{"compound": "braggite (PdPt3S4)", "system": "(111) surface plane", "method": "r2SCAN", "E_surf [J m⁻²]": 1.1}
{"compound": "CsAgSe(11-22) slab", "space_group": "P63/mmc", "method": "r²SCAN+rVV10", "E_surf [J m⁻²]": 0.4}
{"compound": "Zn2SeS(112) slab", "space_group": "P-4m2", "method": "r2SCAN", "E_surf [J m⁻²]": 0.5}
{"compound": "Fe8Co7Ni(11-20) slab", "space_group": "R3m", "method": "r2SCAN", "E_surf [J m⁻²]": 2.6}
{"compound": "NdLuSc2O6(100) slab", "space_group": "P21/m", "method": "r2SCAN", "E_surf [J m⁻²]": 1.4}
{"compound": "Ru2NbGe(211) slab", "space_group": "Fm-3m", "method": "PBEsol", "E_surf [J m⁻²]": 1.7}
{"compound": "Ti3SnO8(001) slab", "space_group": "Immm", "method": "r²SCAN+rVV10", "E_surf [J m⁻²]": 0.9}
{"compound": "DyScSe3(100) slab", "space_group": "Pnma", "method": "r²SCAN+rVV10", "E_surf [J m⁻²]": 0.9}
{"compound": "Sb5Se8(311) slab", "space_group": "F-43m", "method": "r²SCAN+rVV10", "E_surf [J m⁻²]": 0.2}
{"compound": "gahnite (zinc aluminate)", "system": "(100) surface plane", "method": "r2SCAN", "remark": "may be polar", "E_surf [J m⁻²]": 2.3}
{"compound": "Zn2Sn2AsP3(310) slab", "space_group": "C2", "method": "r2SCAN", "remark": "may be polar", "E_surf [J m⁻²]": 0.9}
{"compound": "Na6LiSc14As7S14", "space_group": "R-3", "system": "(01-12) surface", "method": "r2SCAN", "E_surf [J m⁻²]": 0.8}
{"compound": "magnesium thioaluminate (MgAl2S4)", "space_group": "Fd-3m", "system": "(100) surface plane", "method": "r2SCAN", "E_surf [J m⁻²]": 0.5}
{"compound": "Ba3Sr3Ag4Te14(10-11) slab", "space_group": "P-3", "method": "r²SCAN+rVV10", "E_surf [J m⁻²]": 0.5}
{"compound": "ZnMoN2(10-11) slab", "space_group": "P63mc", "method": "r2SCAN", "remark": "may be polar", "E_surf [J m⁻²]": 2.1}
{"compound": "Sn6SiO8", "space_group": "F-43m", "system": "(111) surface", "method": "r2SCAN", "E_surf [J m⁻²]": 0.5}
{"compound": "KTlRe2O8(110) slab", "space_group": "Pmn21", "method": "r2SCAN", "E_surf [J m⁻²]": 0.2}
{"compound": "full-Heusler Fe2VAl(210) slab", "system": "non-spin-polarized", "method": "r2SCAN", "E_surf [J m⁻²]": 3.6}
{"compound": "Ru2Be3Ge(001) slab", "space_group": "P4/mmm", "method": "PBEsol", "E_surf [J m⁻²]": 1.9}
{"compound": "CaMgSi", "space_group": "Pnma", "system": "(001) surface", "method": "r2SCAN", "E_surf [J m⁻²]": 0.9}
{"compound": "ScSbO4", "space_group": "P2/c", "system": "(10-1) surface", "method": "r2SCAN", "E_surf [J m⁻²]": 1.4}
{"compound": "Mg3NiO4(100) slab", "space_group": "Pm-3m", "method": "r²SCAN+U", "E_surf [J m⁻²]": 1.1}
{"compound": "RbBiO3(210) slab", "space_group": "Pm-3m", "method": "r2SCAN", "E_surf [J m⁻²]": 0.8}
{"compound": "In4BiTe2(321) slab", "space_group": "I41/amd", "method": "r²SCAN+rVV10", "E_surf [J m⁻²]": 0.4}
{"compound": "AgGeSbSe3(001) slab", "space_group": "P21/c", "method": "r2SCAN", "E_surf [J m⁻²]": 0.2}
{"compound": "sodium trioxovanadate(V) (NaVO3)", "space_group": "R3c", "system": "(10-14) surface plane", "method": "r²SCAN+rVV10", "E_surf [J m⁻²]": 0.7}
{"compound": "o-hafnium dioxide(110) slab", "space_group": "Pca21", "method": "r2SCAN", "E_surf [J m⁻²]": 1.8}
{"compound": "pyrochlore thallium metaniobate(311) slab", "method": "r2SCAN", "E_surf [J m⁻²]": 0.8}
{"compound": "TiNb5(11-20) slab", "space_group": "P-3m1", "method": "r²SCAN+rVV10", "E_surf [J m⁻²]": 2.4}
{"compound": "Pd2Al", "space_group": "Fm-3m", "system": "(331) surface", "method": "PBEsol", "E_surf [J m⁻²]": 1.6}
{"compound": "Zr2Se2S", "space_group": "Fddd", "system": "(001) surface", "method": "r2SCAN", "E_surf [J m⁻²]": 0.5}
{"compound": "CuAl2Si2As5(101) slab", "space_group": "P1", "method": "r2SCAN", "remark": "may be polar", "E_surf [J m⁻²]": 0.9}